Computed values

Within rev-vdW-DF2, an adsorbed Au4 cluster on the basal plane of monolayer 1T-SnS2 (unreacted with the surface) (remark: the same calculation in r2SCAN+rVV10 missed its lab check) is found to have an energy of the heaped or upright form relative to the flat-lying form of -0.63 eV.
A Cl atom (bonded to Ti of the surface; one of 2 alike) of reacted MoCl5 (split into Cl3Mo (on Si and Ti) and 2 × Cl (on Ti)) on clean (001)-oriented C54 TiSi2 surface (coverage 0.64 per nm²) was studied in r2SCAN on r2SCAN+rVV10 geometries (remark: the thin slab distorts; the surface is metastable, as it has a lower form; may be in another magnetic state; other products may be lower), where its initial-state Bader charge of Cl (no core hole) equals -0.61 e, its net Bader charge of the core-ionized chlorine atom, core-hole charge included equals 0.00 e, its increase in the adsorbate's Bader electron population with the core hole (an overestimate of the charge transfer) equals 0.51 and its difference between the highest and lowest initial-state Cl 2p3/2 shifts of like atoms equals 0.05 eV.
a Si vacancy near the interface of nitrided SiO2 on the polar faces of 4H-SiC (3.2 Å into the 4H-SiC from interface 1, the Si face, (0001), of 4H-SiC against nitrided SiO2, at a site bonded to 4 C) was studied in TASK (remark: one site in one model; a metastable level in HSE06; the same calculation in HSE06 missed its lab check), where its (-1/-2) charge transition level above the VBM of 4H-SiC equals 1.65 eV.
the reaction AlH(acac)* → AlH* + acac* on Al/Cu-terminated η2-CuAl(001) (axes b < c < a) (acac: acetylacetonate) was studied in optB88-vdW//rev-vdW-DF2 (remark: the same calculation in rev-vdW-DF2 missed its lab check; a much lower path may exist; DFT didn't follow the whole path), where its ETS − EIS, with the adsorbed reactant as initial state equals 1.62 eV.
Within HSE06 ΔSCF on r2SCAN+rVV10 geometries, a C atom (in C2F3O2; bonded to 3 F and C) of the adsorbed product of the step OH* + CF3COOH → O2CCF3* + H2O on hydroxylated bixbyite Y2O3(111) surface with 3.1 bridging OH groups per nm² (coverage 0.52 per nm²) (remark: not checked against measurements; the product may have lower forms; less sure, as electrons probably drifted into a level that the hole pulls down) is found to have a C 1s XPS chemical shift referenced to the C atom bonded to C and 3 F in the free CF3COOH molecule of -1.92 eV.
Within DFT (r2SCAN), one chlorine atom introduced into the amorphous Ru37Ta37N26 structure (in one cell, at the most stable site, with nearby atoms Ru 2.40, Ta 2.47, Ru 2.55, Ta 2.76, Ta 2.86, Ta 3.07, Ta 3.13 Å away, without zero-point energy) (remark: not checked against measurements; a most stable site has a host atom moved to another place, and a lower one may have been missed; a learned potential made the glass) is found to have a solution energy per atom at the most stable site relative to Cl2 gas of 0.74 eV.
An O atom (bonded to 2 Si at 1.61 to 1.65 Å with an angle of 153°; 3.5 Å from the defect's centre; 0.4 Å into the amorphous SiO2 from the interface) at a Si dangling bond (backed by three Si) (charge 0; spin moment 1 μB; 0.8 Å into the Si from the interface) in a stack of Si(001)–SiO2 interface was studied in HSE06 ΔSCF (remark: atoms' shifts narrowly missed their lab check; one small model of the interface; the mean of any spin-split line), where its O 1s binding energy shift relative to the average inside the defect-free amorphous SiO2 equals -1.03 eV.
The complex formed by substitutional Mg on the B site and N on the B site in hexagonal BN (at the measured lattice, charge 0, spin 1/2, about C1 symmetry, nucleus: Mg with 4 N at 1.88 to 2.20 Å, part of the defect, 2.83 Å from the atom with the most spin) was studied in r2SCAN on HSE06 geometries, where its ²⁵Mg quadrupolar coupling constant CQ equals 8.86 MHz and its local spin population from Voronoi analysis equals 0.012 electrons.
Within DFT (LDA), layered hexagonal GaN co-doped with 25 cat% Mg and 8.33 cat% Mo, held flat (stress-free, one quasi-random Ga32Mg12Mo4N48 cell) (remark: not checked against measurements; an electronic state is unsure) is found to have a cell length a of 3.372 Å and a c-axis length of 4.526 Å.
Within DFT (r2SCAN), substitutional As on the O site in alpha-Al2O3 (net spin 1 μB at charge +4 and 0 μB at charge +3) (remark: it has rearranged away from the named sites; an unsure charge correction) is found to have a total mass-weighted distortion ΔQ (+4/+3) of 2.29 amu^½ Å and a largest atomic displacement between the +4 and +3 charge states of 0.30 Å.
The complex formed by substitutional Al on the Zr site and substitutional Ta on the Zr site in monoclinic ZrO2 (P21/c) (charge +1, spin 1/2, about C1 symmetry, nucleus: Zr with 7 O at 2.04 to 2.31 Å, 2.31 Å from the atom with the most spin) was studied in DD-PBE0 on HSE06 geometries (remark: a lower, rearranged state exists; the isotropic part is numerically unsure by about 3 MHz; the isotropic part lacks core polarization), where its a_iso(⁹¹Zr) equals 9.08 MHz.
Within r2SCAN on HSE06 geometries, substitutional Tc on the Al site in AlN (charge -1, spin 5/2, about C3v symmetry) is found to have a combined contribution of all aluminum atoms to the net spin magnetisation of 0.34 electrons, a combined contribution of all nitrogen atoms to the net spin magnetisation of 0.97 electrons and a combined contribution of all technetium atoms to the net spin magnetisation of 3.69 electrons.
the reaction Rh(Me-amd)(CO)2* → Rh(Me-amd)(CO)* + CO* on Rh(111) precovered with 6.4 CH3 per nm² (1.57 nm² cell, Me-amd: N,N'-dimethylacetamidinate) was studied in r2SCAN+rVV10//rev-vdW-DF2 (remark: the same calculation in rev-vdW-DF2 missed its lab check on clean surfaces' barriers; the saddle has no imaginary mode on a rigid slab; the slab's lower magnetic state isn't used), where its ETS − EIS, with the adsorbed reactant as initial state equals 0.18 eV and its transition-state energy relative to that on the clean surface, both referenced to the gas phase equals 1.16 eV.
Within r2SCAN+rVV10, polar orthorhombic (Pca21) ZrO2 with Mg on 3.12% of the cation sites and Nb on 6.25% of the cation sites (stress-free, one quasi-random Zr29Nb2MgO64 cell, uniform polarization reversal with oxygen crossing the cation planes, through Pbcm) (remark: not checked against measurements) is found to have an energy barrier for polarization reversal of 123.7 meV per formula unit, an E_reversed − E_initial (dopants fixed in place) of -1.6 meV per formula unit and a Psp (half the switching charge along c) of 67.4 μC/cm2.
A Cl atom (bonded to W, and to Al of the surface; Cl-W 2.43 Å, Cl-surface Al 2.34 Å; one of 2 alike) of intact adsorbed WOCl4 on clean (110) surface of NiAl (coverage 1.08 per nm²) was studied in r2SCAN on r2SCAN+rVV10 geometries (remark: partly dissociated, with a bond stretched by over 18%), where its initial-state Bader charge of Cl (no core hole) equals -0.69 e, its net Bader charge of the core-ionized chlorine atom, core-hole charge included equals -0.08 e, its increase in the adsorbate's Bader electron population with the core hole (an overestimate of the charge transfer) equals 0.62 and its difference between the highest and lowest initial-state Cl 2p3/2 shifts of like atoms equals 0.10 eV.
Within HSE06 on r2SCAN geometries, α-Ga2O3 (R-3c) with Ge on 6.25% of the Ga sites (2.6×10²¹ cm⁻³) (periodic array of neutral dopants, at the undoped r2SCAN lattice, no spin-orbit coupling) (remark: this method missed its lab check) is found to have a calculated change in Eg on adding as many electrons to the undoped host in jellium of -0.249 eV, a m*e,opt of the undoped host at matched carrier density with jellium compensation of 0.492 m0 and an unscreened plasma energy Ep of the undoped host with an equal conduction-electron density on a uniform positive background of 2.70 eV.
diffusion of the interstitial Cu in bulk WC-type TaN was studied in DFT (PBEsol) (remark: not checked against measurements; a path might leave an antisite behind), where its activation barrier for migration equals 4.20 eV.
Vacancy-mediated Ir diffusion in HfC (Fm-3m) (on C's site, paired with a vacancy of C, rich limits set by the pure elements or spontaneous vacancies, ignoring other compounds) was studied in PBEsol on r2SCAN geometries (remark: the same calculation in r2SCAN missed its lab check; diffusion in real samples may be far faster), where its activation energy of diffusion with equilibrium vacancies, Hf-rich equals 2.81 eV and its activation energy of diffusion with equilibrium vacancies, C-rich equals 4.03 eV.
Within LAK on r2SCAN geometries, an O atom (bonded to 2 In and 2 Zn; to 2 In, 1 Ga and 2 Zn without the defect; 3.25 Å from the defect) at interstitial H (charge +1; as a hydroxyl; nearest metals In at 2.5 Å, Zn at 2.5 Å, Zn at 2.8 Å, In at 2.9 Å and In at 3.0 Å) in a-In–Ga–Zn–O with cation ratio In:Ga:Zn = 3:2:1 (remark: such values missed their lab check; a learned potential made the glass) is found to have an electric quadrupole coupling constant C_Q of the O-17 nucleus of -1.18 MHz.
The reaction NH3(g) → N(surface) + 3/2 H2(g) on initially bare Mo(211), after adsorbing 8.3 N per nm² (0.97 nm² cell) was studied in rev-vdW-DF2//r2SCAN+rVV10 (remark: r2SCAN+rVV10 missed its lab check; a rebuilt layer, which a real surface needn't reach; r2SCAN+rVV10's magnetism here may be an artefact), where its mean reaction energy between zero coverage and this coverage equals -0.75 eV.
Within harmonic transition-state theory on rev-vdW-DF2, the decomposition of adsorbed SiH3N(C(CH3)(NCH(CH3)2))(CH(CH3)2) to adsorbed N,N'-diisopropylacetamidinate and adsorbed SiH3 on the Ni termination of δ-Ni2Si(100) (indexed with b < a < c) (iPr-amd: N,N'-diisopropylacetamidinate) (remark: this method missed its lab check on barriers; a lower, chelated state may have been missed; it probably has a faster way to split) is found to have a log10(kf/s⁻¹) at 200 °C of 1.8, a log10(kf/s⁻¹) at 300 °C of 3.7 and a log10(kf/s⁻¹) at 400 °C of 5.0.
Within ωB97M-V/SMD//B3LYP-D4, aqueous-phase Si–Br bond breaking induced by the OH⁻ ion in Si(SiH3)3–Br (model cluster for halogen-etched silicon) (6 further explicit waters, etchant at 1 mol/L, direct path with no adduct) (remark: this method missed its lab check; no saddle was found, so a constrained structure stands in for it) is found to have an electronic energy of the transition state in which Si-O forms, Si-Br breaks and 2 H are transferred, measured from the separated reactants of -24.0 kJ mol⁻¹.
Within LC-ωPBE-D3(BJ)/SMD//B3LYP-D4, the aqueous cleavage of the Si-Si bond of SiF3-SiF3 (a cluster model of silicon) by F⁻ (3 further explicit waters, etchant at 1 mol/L, associative path) (remark: this method missed its lab check) is found to have a maximum Gibbs energy rise from the reactants or any minimum to a later transition state at 25 °C of 64.1 kJ mol⁻¹ and a log10 of the Eyring rate constant per bond (s⁻¹) at 25 °C and 1 M etchant of 1.6.
Within rev-vdW-DF2, the HCOOH* → COOH* + H* step on an Ru(0001) slab with 1.3 chd per nm² already adsorbed (1.59 nm² cell, chd: 1,3-cyclohexadiene) (remark: this method missed its lab check on clean surfaces' barriers; the search may have missed a lower arrangement of the layer; the clean surface's cell may differ in width) is found to have a transition-state energy relative to that on the clean surface, both referenced to the gas phase of 0.01 eV.
Within RPBE at r2SCAN's lattice, the complex formed by substitutional S on the C site and a vacancy on the Si sublattice in 4H-SiC (4H polytype, charge -1, C1 but nearly Cs symmetry) is found to have a mean separation of the defect's sulfur atom from 3 neighbouring silicon atoms of 2.186 Å.
Within hybrid DFT (HSE06), interstitial Ag in tetragonal PbTiO3 (P4mm) (remark: a lower state may be missing; less sure for a partly filled d or f shell; the host's gap is unsure; this method missed its lab check) is found to have a (+3/+1) transition level above the valence band of 0.55 eV and a (+3/+1) transition level below the conduction band of 2.57 eV.
Within RPBE//r2SCAN+rVV10, the etch step (*N)2SiF2 + HCl(g) + NH3(g) → (*N)SiClF2 + *NH + NH3(g) (HCl breaking the Si-N back bond, with NH3 as the proton's relay; once the site has reacted with 1 HF; the site also has a dative bond to *NH2) on β-Si3N4(0001) with 6.0 × 10¹⁴ NH2/cm² and 6.0 × 10¹⁴ NH/cm² (1.50 nm² cell) (remark: not checked against measurements; a proton is already shared or passed in the adsorbed state) is found to have a combined adsorption energy E_ads of both molecules in the pre-reaction complex (negative if favourable) of -0.73 eV.
Within hybrid DFT (HSE06), a regular Hf-O bond near the interface of HfSiO4 on Si(001) (1.4 Å into the amorphous HfSiO4 from interface 1, the upper (001) face of Si against HfSiO4, total charge 0, reaction: Hf-O + H2 → Hf-H + H-O) (remark: one path at one site in one model; not checked against measurements) is found to have an energy change from the isolated neutral site and gaseous H2 to the initial state of 0.27 eV, a ΔETS vs. neutral site + H2(g) of 2.74 eV and a final-state energy relative to the isolated neutral site and gas-phase H2 of 2.52 eV.
Within optB88-vdW on rev-vdW-DF2 geometries, an ordered monolayer of the phosphonic acid C12H11O3P (R-PO(OH)2 → RPO3H* + ½ H2, R = biphenyl-4-yl) on bare Al(111) (4.15 molecules per nm², 2 per cell) (remark: this kind of calculation missed its lab check; such changes were mostly too negative; noisy by about 0.05 eV; a thicker slab binds a little more weakly; a proton has passed between the heads, so the equation gives their average form) is found to have a ΔΦ of -1.72 eV.
Within r2SCAN+rVV10//rev-vdW-DF2, the reaction WH2Cp2(g) + 4 CH3OH(g) → W(s) + 5 C2H4(g) + 4 HCHO(g) (remark: this method missed its lab check, putting depositions too far uphill) is found to have a ZPE-uncorrected reaction energy (electronic energies only) of 4.80 eV, a Gibbs free energy of reaction at 200 °C and 1 bar partial pressure of each gas of 1.15 eV, a Gibbs free energy of reaction at 300 °C and 1 bar partial pressure of each gas of 0.49 eV and a Gibbs free energy of reaction at 400 °C and 1 bar partial pressure of each gas of -0.17 eV.
Within PBEsol + non-self-consistent spin-orbit coupling on rescaled r2SCAN geometries, a freestanding 1.91-nm-thick (110)-oriented thin film of OsAl (Pm-3m) (9 atomic layers, 300 K, current along [001]) (remark: not checked against measurements) is found to have a G_ball/W (ΔEF = -0.2 eV) of 26.7 G₀/nm, a G_ball/W (ΔEF = -0.1 eV) of 24.7 G₀/nm, a G_ball/W (ΔEF = +0.1 eV) of 24.5 G₀/nm and a G_ball/W (ΔEF = +0.2 eV) of 22.3 G₀/nm.
the aqueous oxidation of the Si-H bond of Si(GeH3)3-H (a cluster model of SiGe) by H2O2 with HF (3 further explicit waters, etchant at 1 mol/L, its parts already together, one-step oxidation) was studied in PBE0-D3(BJ)/SMD//B3LYP-D4 (remark: this method missed its lab check; the change with temperature is unreliable), where its log10(k_Eyring/s⁻¹) per bond at 80 °C with 1 mol/L pre-associated etchant equals -8.1.